First-principles data

Formula; Case; Method; Remark; Mean bond length from Ti to the ligand's sulfuryl O [Å]; Average Ti–O distance to the coordinated water molecules [Å]; Number of solute–outer water hydrogen bonds with the solute as donor; H-bond count with outer waters (solute as acceptor)
aqueous [Ti(SO4)(H2O)5]²⁺; "pentagonal bipyramidal, singlet, ligand bound by 2 sulfuryl O; ligand, in any protonation state: sulfate"; B3LYP-D4/C-PCM with 12 explicit outer waters; a species may have a lower form; 2.042; 2.035; 8; 4